Cs1 Sn1 Te2 in #12 / r²SCAN+rVV10 (remark: with most of the surface rearranged) / Wulff-averaged surface energy: 0.21 J/m² / area fraction of the dominant facet family in the Wulff shape: 42 % / equilibrium morphology flatness: 1.07 / degree of elongation of the equilibrium particle shape: 1.17 / sphericity of the equilibrium crystal shape: 0.90 / energy of formation of a 5 nm nanocrystal: -0.629 eV per atom